{"compound": "gaseous Co(CO)", "system": "name: carbonylcobalt", "method": "CCSD(T)//ωB97X-D3(BJ)", "remark": "not checked against measurements", "VEA [eV]": 0.91, "EA_adiab [eV]": 0.96, "E(neutral) − E(anion) at the anion's equilibrium geometry [eV]": 0.97}